First-principles data

According to PBEsol, the (0001) surface of corundum-type Ga2O3 (9.0 Å thick layer) has an ionisation energy of 6.94 eV.